Crystal	System	Method	Smallest angle between Si–Cl and Si–O bonds at the same Si atom [deg]	Maximum Cl-Si-O angle [deg]	O–Si–O angle [deg]
gaseous SiCl3(hfac)⁺	doublet, cation of: trichloro(hexafluoroacetylacetonato)silane	ωB97X-D3(BJ)	88	161	94